Computed values

Sc5GaN6 (C2/m) / hybrid DFT (HSE06) / shortest distance from Sc to its first shell of neighbours: 2.219 Å / longest distance from Sc to its first shell of neighbours: 2.251 Å
Sc6S2Se2Te5 (C2/m, monoclinic) / HSE06+D3 / shortest distance from Sc to its first shell of neighbours: 2.452 Å
yttrium scandium antimonide Y5ScSb6 (C2/m, monoclinic) / DFT (r2SCAN) / shortest distance from Sc to its first shell of neighbours: 3.010 Å / longest distance from Sc to its first shell of neighbours: 3.018 Å
yttrium scandium aluminum nitride YSc2AlN4 (C2/m, monoclinic) / DFT (r2SCAN) / shortest distance from Sc to its first shell of neighbours: 2.178 Å / longest distance from Sc to its first shell of neighbours: 2.382 Å
scandium tantalum cobalt silicide ScTaCoSi2 (C2/m, monoclinic) / DFT (r2SCAN) / shortest distance from Sc to its first shell of neighbours: 2.628 Å / longest distance from Sc to its first shell of neighbours: 3.381 Å
scandium gallium antimonide Sc2GaSb (Cmcm, orthorhombic), -3.6% strain along the [001] axis, no transverse cell relaxation / DFT (r2SCAN) (remark: doubtful: the k-mesh, or the interpolation on it, may be too coarse) / shortest distance from Sc to its first shell of neighbours: 2.842 Å